* CaLa₂Ag₅Au (space group Amm2, orthorhombic): vdW-DF2 (remark: doubtful: it includes the strain energy of another functional's geometry) energy relative to the composition-weighted average of CaLa₂Ag₆ and CaLa₂Au₆ in their P6/mmm forms -13.20 meV atom⁻¹